Relaxed structures from a DFT study of interstitial H near the interface of SiO2 on Si(111)

They can include metastable forms and reference structures, such as a clean host or a free molecule. Learned potentials proposed many of the starting structures, and made any amorphous part.

A periodic cell (H13O170Si364, charge +1), relaxed in HSE06:
547
Lattice="11.5491 13.3358 0 -11.5491 13.3358 0 -0.2515 0.7446 30.4363" pbc="T T T"
Si -2.005 3.62 0.56
Si -2.004 16.953 0.569
Si -0.106 0.284 0.707
Si 0.025 6.903 0.741
Si 3.755 6.933 0.746
Si -5.951 10.335 0.695
Si -1.966 10.259 0.679
Si 1.849 10.279 0.738
Si 5.601 10.335 0.698
Si -3.944 13.54 0.662
Si 7.608 13.545 0.662
Si -0.107 13.616 0.705
Si 0.026 20.237 0.739
Si 3.754 20.267 0.74
Si -1.964 23.596 0.683
Si 1.848 23.615 0.737
Si 1.956 3.455 0.757
Si -7.772 13.73 0.799
Si 3.778 13.73 0.797
Si 1.956 16.79 0.754
Si -5.873 16.935 0.839
Si 5.675 16.936 0.837
Si -3.934 6.856 0.857
Si -3.931 20.19 0.859
Si -0.089 2.509 1.449
Si -3.963 9.171 1.356
Si 7.589 9.17 1.358
Si -3.9 15.799 1.408
Si 7.65 15.804 1.406
Si 1.895 5.723 1.491
Si -1.939 5.804 1.485
Si -0.059 9.139 1.498
Si -7.799 9.152 1.526
Si 3.752 9.154 1.529
Si -9.698 12.522 1.451
Si -5.878 12.524 1.514
Si -2.008 12.473 1.478
Si 1.852 12.522 1.451
Si 5.673 12.525 1.511
Si 9.542 12.475 1.479
Si -0.087 15.841 1.45
Si -1.938 19.138 1.489
Si 1.896 19.057 1.489
Si -0.058 22.474 1.498
Si -5.886 19.155 1.589
Si 5.661 19.155 1.589
Si -7.727 15.84 1.767
Si 3.822 15.84 1.765
Si -0.078 2.496 3.825
Si -1.965 5.802 3.841
Si -0.074 9.142 3.846
Si -3.935 9.16 3.756
Si 7.616 9.16 3.758
Si -9.702 12.5 3.821
Si -2.003 12.481 3.833
Si 1.847 12.499 3.821
Si 9.547 12.482 3.833
Si -3.903 15.807 3.794
Si -0.078 15.829 3.825
Si 7.647 15.81 3.793
Si -1.964 19.137 3.843
Si -0.073 22.477 3.846
Si 1.871 5.777 3.853
Si -7.776 9.152 3.87
Si 3.773 9.152 3.872
Si -5.86 12.497 3.866
Si 5.69 12.498 3.863
Si 1.871 19.111 3.852
Si -5.865 19.158 3.919
Si 5.683 19.159 3.918
Si -7.757 15.825 4.053
Si 3.79 15.825 4.052
Si -3.908 4.7 4.601
Si -0.059 4.698 4.649
Si -2.015 8.042 4.594
Si 1.85 8.017 4.615
Si -5.837 8.061 4.635
Si 5.713 8.06 4.634
Si -7.788 11.383 4.638
Si -3.928 11.364 4.606
Si -0.073 11.374 4.611
Si 3.762 11.384 4.637
Si 7.621 11.365 4.604
Si -1.992 14.704 4.615
Si 9.557 14.706 4.613
Si -3.907 18.033 4.601
Si -0.058 18.031 4.65
Si -2.014 21.377 4.595
Si 1.851 21.351 4.615
Si -0.072 24.71 4.61
Si 3.779 4.723 4.73
Si -9.723 14.701 4.664
Si -5.804 14.702 4.678
Si 1.825 14.7 4.665
Si 5.745 14.704 4.675
Si 3.778 18.058 4.73
Si -3.91 4.709 6.96
Si -0.064 4.705 6.996
Si -2.006 8.041 6.966
Si 1.853 8.028 6.967
Si -5.837 8.056 6.989
Si 5.713 8.054 6.989
Si -7.78 11.379 6.996
Si -3.92 11.363 6.968
Si -0.078 11.373 6.968
Si 3.769 11.379 6.995
Si 7.63 11.364 6.965
Si -9.715 14.698 7.017
Si -5.821 14.698 7.02
Si -1.997 14.705 6.976
Si 1.831 14.697 7.019
Si 5.727 14.7 7.017
Si 9.554 14.707 6.973
Si -3.909 18.042 6.96
Si -0.064 18.039 6.997
Si -2.005 21.375 6.966
Si 1.853 21.364 6.967
Si -0.076 24.709 6.966
Si 3.78 4.715 7.054
Si 3.779 18.052 7.054
Si 1.838 10.251 7.748
Si 1.839 23.586 7.749
Si -0.09 0.248 7.784
Si -1.996 3.596 7.751
Si 1.85 3.591 7.789
Si -3.923 6.929 7.77
Si -0.073 6.935 7.757
Si 3.784 6.945 7.776
Si -5.846 10.274 7.774
Si -1.996 10.261 7.764
Si 5.704 10.274 7.77
Si -7.769 13.601 7.787
Si -3.905 13.577 7.775
Si -0.092 13.583 7.788
Si 3.78 13.602 7.784
Si 7.644 13.579 7.768
Si -5.822 16.933 7.764
Si -1.995 16.93 7.754
Si 1.849 16.926 7.79
Si 5.726 16.933 7.763
Si -3.922 20.262 7.768
Si -0.072 20.269 7.757
Si 3.783 20.281 7.778
Si -1.994 23.596 7.76
Si -1.996 3.603 10.098
Si 1.853 3.594 10.133
Si -3.925 6.934 10.135
Si -0.062 6.936 10.115
Si 3.783 6.933 10.12
Si 1.829 10.245 10.101
Si -5.844 10.272 10.13
Si -1.995 10.267 10.13
Si 5.706 10.272 10.125
Si -3.916 13.578 10.125
Si -0.099 13.582 10.144
Si 3.777 13.604 10.148
Si 7.635 13.582 10.116
Si 11.457 13.584 10.138
Si -5.815 16.931 10.107
Si -1.996 16.936 10.102
Si 1.851 16.93 10.134
Si 5.732 16.934 10.105
Si -3.922 20.265 10.132
Si -0.06 20.269 10.115
Si 3.783 20.27 10.122
Si -1.99 23.602 10.124
Si 1.832 23.579 10.102
Si -7.769 13.602 10.152
Si -0.087 2.485 10.881
Si -1.984 5.83 10.882
Si 1.865 5.818 10.906
Si -0.087 9.143 10.94
Si -7.78 9.158 10.878
Si -3.915 9.164 10.915
Si 3.769 9.159 10.87
Si -9.707 12.46 10.88
Si -5.839 12.486 10.935
Si 1.84 12.461 10.878
Si 5.71 12.489 10.921
Si 9.534 12.48 10.946
Si -3.9 15.801 10.887
Si -0.086 15.819 10.886
Si 7.649 15.804 10.88
Si -7.745 15.852 10.888
Si 3.803 15.853 10.886
Si -5.853 19.143 10.907
Si 5.695 19.144 10.909
Si -1.982 19.163 10.884
Si 1.866 19.153 10.91
Si -3.911 22.498 10.903
Si -0.084 22.476 10.939
Si -2.019 12.476 10.963
Si -0.08 2.488 13.221
Si -1.968 5.835 13.227
Si 3.758 9.155 13.207
Si -9.715 12.445 13.223
Si 1.823 12.449 13.222
Si -3.887 15.797 13.234
Si -0.083 15.822 13.227
Si 7.664 15.803 13.225
Si -7.729 15.879 13.233
Si 3.816 15.883 13.231
Si -1.965 19.166 13.231
Si 3.762 22.492 13.215
Si 1.876 5.815 13.266
Si -0.105 9.135 13.316
Si -3.913 9.169 13.275
Si -5.844 12.489 13.3
Si -2.047 12.486 13.336
Si 5.706 12.499 13.283
Si 9.518 12.496 13.315
Si -5.86 19.127 13.267
Si 5.686 19.134 13.268
Si 1.877 19.152 13.27
Si -3.9 22.498 13.262
Si -0.096 22.466 13.314
Si -9.661 14.709 13.831
Si 1.889 14.711 13.836
Si -3.885 4.7 13.928
Si -5.855 8.046 13.945
Si 5.699 8.049 13.921
Si -3.882 18.031 13.933
Si -0.054 4.704 14.015
Si 1.863 8.035 14.035
Si -7.78 11.359 14.023
Si 3.77 11.364 13.995
Si -5.831 14.741 14.024
Si 5.719 14.747 14.012
Si -0.052 18.037 14.021
Si 1.869 21.37 14.047
Si -2.04 8.015 14.128
Si -0.119 11.371 14.068
Si 7.6 11.361 14.133
Si -1.975 14.723 14.114
Si 9.574 14.729 14.105
Si -2.031 21.348 14.129
Si -0.115 24.705 14.054
Si -3.961 11.355 14.185
Si -7.781 18.067 14.18
Si 3.77 18.067 14.183
Si -9.619 14.685 16.111
Si 1.922 14.686 16.118
Si 5.701 8.009 16.242
Si -3.859 17.99 16.248
Si 7.689 18.001 16.24
Si -5.862 8.045 16.261
Si 3.707 11.369 16.342
Si -0.022 4.712 16.36
Si 1.863 8.04 16.387
Si -7.814 11.348 16.368
Si -0.184 11.368 16.427
Si -5.837 14.751 16.367
Si 5.715 14.762 16.354
Si -0.022 18.044 16.367
Si 1.878 21.372 16.398
Si -0.17 24.7 16.409
Si -2.081 7.951 16.523
Si 7.598 11.361 16.546
Si -1.949 14.745 16.504
Si 9.611 14.754 16.496
Si -2.064 21.281 16.527
Si -4.01 11.334 16.604
Si -7.782 18.068 16.629
Si 3.768 18.076 16.628
Si -11.478 13.623 17.044
Si -7.754 13.588 17.028
Si 3.802 13.602 17.023
Si 5.594 10.189 17.072
Si 1.758 10.272 17.082
Si 0.066 13.628 17.061
Si 1.766 23.609 17.089
Si 1.808 3.449 17.15
Si -1.936 3.689 17.23
Si -4.105 6.793 17.153
Si -0.048 6.926 17.16
Si -3.941 13.644 17.17
Si 7.613 13.663 17.15
Si 1.816 16.789 17.154
Si -5.751 16.982 17.161
Si -1.932 17.013 17.239
Si 5.799 16.991 17.155
Si -4.082 20.12 17.161
Si -0.033 20.257 17.172
Si 3.84 7.065 17.27
Si -5.997 10.158 17.275
Si -2.069 10.168 17.31
Si 3.85 20.394 17.308
Si -2.044 23.5 17.299
H -7.816 13.628 18.506
H 3.751 13.609 18.504
O -11.002 13.777 18.621
O 0.547 13.794 18.638
O 1.515 2.984 18.723
O -4.642 6.47 18.703
O 1.716 10.301 18.719
O 1.522 16.33 18.728
O -4.648 19.82 18.708
O 1.632 23.638 18.718
O 7.416 13.821 18.78
O -4.122 13.863 18.793
O -5.422 17.231 18.769
O 6.146 17.216 18.761
O -1.818 3.921 18.867
O 4.169 7.541 18.869
O -6.314 9.856 18.886
O 5.335 9.915 18.941
O -1.827 17.247 18.877
O 4.126 20.791 18.91
O -2.008 9.96 18.956
O -2.029 23.325 18.955
Si 0.173 6.824 19.486
H 5.88 10.533 19.457
Si -10.369 14.955 19.535
Si 1.195 14.968 19.546
Si 0.171 20.153 19.503
Si 6.563 18.514 19.649
Si -4.99 18.522 19.652
H 1.224 5.852 19.865
Si -7.019 8.738 19.855
Si 4.518 8.686 19.936
H 1.214 19.175 19.882
O -1.281 6.28 20.034
O -1.291 19.606 20.041
O 0.627 8.289 20.087
Si 1.608 9.577 20.144
O 7.855 11.624 20.093
O -3.574 11.681 20.098
O 0.597 21.619 20.106
Si 1.603 22.899 20.143
Si -2.022 4.832 20.203
Si 7.997 13.247 20.154
Si -3.525 13.287 20.161
Si -2.028 18.159 20.212
O 9.528 13.678 20.345
O -2.013 13.796 20.347
O -9.038 14.418 20.269
O 2.54 14.43 20.26
Si -2.656 10.384 20.375
Si -2.664 23.726 20.38
O -3.612 4.92 20.455
O -3.622 18.261 20.459
O 3.131 22.543 20.519
O 3.151 9.227 20.555
O 0.076 1.886 20.676
O 0.128 15.235 20.72
O -6.239 18.748 20.675
O 5.315 18.707 20.673
O -3.572 9.243 21.044
O -6.026 8.5 21.134
O -3.556 22.564 21.063
O 5.557 8.52 21.157
O 1.105 10.666 21.202
O 1.078 23.983 21.206
O -1.501 10.713 21.433
O -4.357 13.815 21.402
O 7.183 13.805 21.39
Si -0.915 14.23 21.438
Si 10.613 14.207 21.419
O -1.538 24.122 21.434
O -1.402 4.17 21.518
O -6.797 14.711 21.532
O 4.759 14.717 21.541
O -1.428 17.493 21.532
Si -8.392 14.788 21.694
Si 3.162 14.799 21.697
O -0.165 12.899 21.948
Si -4.84 9.155 22.049
Si -0.129 11.29 22.023
Si -0.131 24.638 22.026
O -0.146 26.248 21.961
Si 6.756 9.149 22.105
O -8.839 16.289 22.118
O 2.717 16.294 22.132
Si 5.191 18.84 22.283
Si -6.364 18.851 22.291
Si -5.534 14.208 22.389
Si 6.021 14.214 22.395
O 1.4 6.896 22.588
O -5.239 10.616 22.615
O 6.33 10.613 22.627
O -1.533 15.114 22.649
O 9.957 15.111 22.596
O 1.392 20.162 22.596
O -4.911 6.084 22.678
O -4.922 19.45 22.683
O 3.932 6.446 22.762
O -8.907 13.772 22.85
O 2.642 13.772 22.842
O 3.942 19.769 22.762
Si -1.138 3.324 22.853
Si -1.118 16.676 22.875
H 0.615 7.288 22.971
H 0.618 20.575 22.978
O -6.432 17.446 23.075
O 5.121 17.432 23.073
O 0.404 3.345 23.232
O 0.425 16.765 23.236
O -5.975 12.967 23.289
O 5.581 12.961 23.28
O -4.434 8.391 23.437
O -4.976 15.338 23.38
O 6.59 15.333 23.386
Si 1.968 3.371 23.503
O 0.022 10.817 23.542
Si 1.987 16.721 23.52
O -4.408 21.727 23.486
O -0.004 24.156 23.545
Si 2.536 6.352 23.608
Si 2.555 19.675 23.616
Si -5.513 11.561 23.891
Si 6.045 11.568 23.905
O 2.386 4.813 24.021
Si -4.517 6.883 24.008
Si -4.514 20.205 24.036
O -1.862 3.998 24.111
O -1.851 17.332 24.137
O 2.445 18.14 24.069
Si -5.566 16.607 24.151
Si 5.989 16.607 24.152
Si -9.275 14.043 24.412
Si 2.268 14.035 24.405
O -3.12 6.314 24.624
O -9.19 15.635 24.646
O 2.343 15.624 24.65
O -3.116 19.64 24.64
O -10.792 13.606 24.688
O 0.754 13.587 24.677
O -6.736 11.046 24.802
O 4.818 11.045 24.801
O -4.327 17.388 24.795
O 7.224 17.386 24.803
O -4.224 11.753 24.865
O 7.334 11.758 24.872
H -1.689 13.099 24.891
H 9.863 13.114 24.892
O 2.291 24.225 24.942
O 2.367 7.125 25.027
Si 0.721 10.569 24.965
O 2.3 10.87 24.954
O 2.371 20.477 25.018
Si 0.714 23.914 24.962
Si -2.902 4.75 25.061
Si -2.902 18.074 25.077
O -5.745 19.947 25.07
O 5.809 19.959 25.057
O 0.588 9.007 25.296
O 3.311 13.24 25.344
O 0.587 22.353 25.297
O -8.236 13.248 25.355
O -6.532 16.202 25.374
O 5.022 16.188 25.371
Si -8.007 11.662 25.584
Si 3.544 11.658 25.587
Si -0.436 13.055 25.64
Si -0.434 26.402 25.643
O 0.004 11.536 26.038
O 0.001 24.881 26.038
Si 1.467 7.923 26.106
Si 1.47 21.267 26.101
Si -4.018 11.974 26.46
Si 7.537 11.979 26.47
O -2.447 4.64 26.608
O -2.463 17.967 26.625
Si 5.736 19.608 26.642
Si -5.813 19.602 26.659
O -2.618 11.295 26.908
O 8.936 11.3 26.915
O -4.034 13.538 26.851
O 7.512 13.543 26.855
Si -6.459 16.59 26.942
Si 5.088 16.592 26.936
O 0.337 7.126 26.971
O -0.571 13.953 26.961
O 10.973 13.958 26.968
O -5.745 18.042 27.046
O 5.794 18.046 27.031
O 0.341 20.467 26.965
O -4.507 7.025 27.172
O 2.468 8.577 27.197
O -7.795 11.443 27.175
O 3.762 11.447 27.177
O -4.509 20.367 27.174
O 2.468 21.919 27.195
O 4.365 6.797 27.287
O -5.196 11.257 27.267
O 6.359 11.253 27.267
O 4.367 20.141 27.273
O -7.911 16.66 27.615
O 3.636 16.657 27.609
O -5.631 15.46 27.724
O 5.919 15.469 27.729
O -0.612 3.146 27.804
O -0.924 9.369 27.796
O -3.065 15.737 27.826
O 8.485 15.749 27.806
O -0.615 16.474 27.806
O -0.919 22.707 27.798
Si -2.123 3.706 27.893
O -9.975 15.116 27.936
O 1.574 15.112 27.935
Si -2.126 17.031 27.906
Si 3.759 8.08 28.034
O -6.666 9.231 28.034
O 4.883 9.229 28.027
Si -6.542 10.835 28.007
Si 5.013 10.833 28.009
Si -4.249 14.68 27.971
Si 7.303 14.693 27.97
Si 3.76 21.417 28.03
Si -0.023 1.659 28.056
O -2.082 7.048 28.105
Si -0.646 7.786 28.086
Si -2.242 10.269 28.097
Si -0.022 14.988 28.054
O -2.078 20.386 28.096
Si -0.641 21.122 28.082
Si -2.236 23.607 28.102
Si -3.578 7.626 28.307
O -3.481 9.235 28.259
Si -3.572 20.964 28.308
O -3.476 22.573 28.26
Si -8.856 15.974 28.717
Si 2.693 15.973 28.714
O -2.32 4.423 29.336
O -2.317 17.756 29.345
O -0.449 1.086 29.502
O 0.007 7.62 29.545
O 3.385 7.689 29.541
O -2.076 11.093 29.471
O 5.069 11.345 29.528
O -6.487 11.351 29.526
O -4.245 14.07 29.462
O 7.315 14.083 29.461
O -0.449 14.413 29.499
O 0.006 20.952 29.543
O 3.385 21.017 29.535
O -2.072 24.43 29.475
O 1.991 3.816 29.601
O -8.037 14.915 29.638
O 3.513 14.914 29.636
O 1.99 17.149 29.599
O -4.267 7.224 29.692
H 1.615 10.984 29.683
O -4.259 20.56 29.693
H 1.611 24.321 29.682
H -6.284 17.696 29.795
H 5.264 17.697 29.794
